Computed values

| Formula | Method | Remark | Shortest bond from adsorbate Al to surface Rh [Å] | Shortest bond from adsorbate Al to surface Al [Å] | Shortest bond from adsorbate Cl to surface Rh [Å] | Shortest bond from adsorbate F to surface Al [Å] | Al-Cl bond length within the adsorbate [Å] | Longest Al-F bond length within the adsorbate [Å] |
|---|---|---|---|---|---|---|---|---|
| AlClF<sub>2</sub> adsorbate on the Al/Rh-terminated RhAl(110) facet | rev-vdW-DF2 | some starts fell apart, so it may be short-lived | 2.45 | 2.83 | 2.58 | 1.89 | 2.27 | 1.83 |